Simulation summary

compound & space group & theory & elastic stiffness coefficient c$_{44}$ [GPa] & VRH Poisson's ratio & longitudinal acoustic velocity (polycrystalline average) [km s⁻¹] & shear sound speed (polycrystalline) [km s⁻¹] & θ$_{D}$ from elastic constants [K] \\
\hline
ordered Cs$_{0.5}$K$_{0.5}$NaTe & #164 & MACE-MPA-0 (machine-learned potential) & 9.00 & 0.216 & 2.775 & 1.669 & 163.2 \\